Simulation summary

- Cd₂PbSeTe₂ in Cm, no. 8: HSE06 calculated min. direct gap 2.171 eV
- Zr2TiAu in P4/mmm: PBEsol DOS within ~0.2 eV of E_F 0.872 states/eV per atom, mean carrier speed at the Fermi energy 2.575 10⁵ m/s
- Li₄K₄SeSTe₂ in I4mm, no. 107: WC E_f -1.14 eV per atom
- NbV2 in I41/amd: PBEsol calculated band-gap energy 0.00 eV
- indium arsenide (In₃As₂) in R3̄m, no. 166: MS-B86bl calculated band-gap energy 0.00 eV
- Zr-Pd-In compound ZrPd₂In in Fm3̄m, no. 225: PET-OMAD-S (machine-learned potential) lowest optical phonon frequency at Γ (imaginary shown as negative) 83.88 cm⁻¹
- RuSeF in P3m1, no. 156: r2SCAN-L DOS within ~0.2 eV of E_F 0.573 states/eV per atom, mean carrier speed at the Fermi energy 2.147 10⁵ m/s, spin polarisation near the Fermi level -97.85 %, highest spin moment of any atom 0.975 μ_B
- Ta-Nb-Mo compound TaNbMo₄ in P3̄m1, no. 164: PET-OMat-S (machine-learned potential) B_0 229 GPa
- Ba-Mg-In compound Ba₂MgIn₃ in Cm, no. 8, 2 GPa: MACE-MPA-0 (machine-learned potential) lowest optical phonon frequency at Γ (imaginary shown as negative) 58.07 cm⁻¹
- Ta-Ni compound TaNi in P4/mmm, no. 123: PET-OMat-S (machine-learned potential) (remark: without LO-TO splitting) highest optical phonon frequency at Γ 208 cm⁻¹
- Ga₂AsTe in R3̄m, no. 166: PBEsol lowest optical phonon frequency at Γ (imaginary shown as negative) 67.65 cm⁻¹
- AlCdMnAgO₄ in I4̄, no. 82: r2SCAN E_f -1.80 eV per atom